Calculated properties

## SnGe₃HfSiN₈ (Pm)
DFT (PBE) results
volume: 13.7 Å³/atom